Computed values

Calculations on pyrochlore Ca2O7Ru2 (double counting: following, kelvin: 600) with r²SCAN+DMFT at 600 K yield a share of the density of states projected onto magnetic ions at the poorer gap edge in dynamical mean-field theory (0 if there is no gap or a wide band sets it) of 0.00 %.